DFT results

At the HSE06 on r2SCAN geometries level, a Ga atom (bonded to 4 O; 2.24 Å from the defect) at an O vacancy holding one H (charge +1; as H on metal; the missing O was bonded to 3 In and 1 Ga; nearest metals In at 2.1 Å, In at 2.2 Å, Ga at 2.3 Å, In at 2.3 Å and Ga at 3.3 Å) in amorphous-phase InGaZnO4 (remark: such values missed their lab check; a learned potential made the glass) shows a C_Q(⁷¹Ga) of -24.4 MHz.